r2SCAN molecular dynamics predicts that a PKA on the O sublattice of IGZO (layered Ga/Zn-ordered structure (b < a < c), PKA bonded to 1 Ga and 3 In, 182-atom supercell at 0 K, recoil along [-0.05 1 0.05], 39° from aiming at a bonded neighbour, passing 0.5 Å from the O atom 3.3 Å ahead, one trajectory after a 15.7 eV recoil) (remark: may be off, as a trajectory didn't conserve energy well) has a time of the highest potential energy of 113.0 fs, a distance of the struck atom from its site (at the highest potential energy) of 4.07 Å, a closest Ga-Ga approach in the cell of 2.87 Å, a closest Ga-In approach in the cell of 3.15 Å, a closest Ga-O approach in the cell of 1.66 Å and a closest Ga-Zn approach in the cell of 2.86 Å.

r2SCAN molecular dynamics gives a PKA on the Se sublattice of tungsten diselenide (2H polytype, coordinated by 3 W, 150-atom supercell, T = 0 K, r2SCAN+rVV10 lattice parameters, recoil direction about 3° from [10-10] and 65° from the direction to a bonded neighbor, impact parameter 1.5 Å with the W atom 3.9 Å ahead, single trajectory at a recoil energy of 51.4 eV) a time of the highest potential energy of 132.6 fs, a distance of the struck atom from its site (at the highest potential energy) of 6.40 Å, a closest Se-Se approach in the cell of 1.79 Å, a closest Se-W approach in the cell of 1.95 Å and a closest W-W approach in the cell of 2.32 Å.

r2SCAN molecular dynamics gives a recoiling N atom in Si2N2O (sinoite structure, axes c < b < a, bonded to 3 Si, 200-atom cell at 0 K, kicked about 3° off the line of one of its bonds, away from that neighbour, 60° from pointing at a bonded neighbour, 14° from the c axis, on a line that passes 1.1 Å from the N atom 2.5 Å ahead, one trajectory after a recoil of 15.7 eV) a time of the highest potential energy of 41.1 fs, a distance of the struck atom from its site (at the highest potential energy) of 2.35 Å, a closest N-N approach in the cell of 1.51 Å, a closest N-O approach in the cell of 2.47 Å, a closest N-Si approach in the cell of 1.51 Å and a closest O-O approach in the cell of 2.77 Å.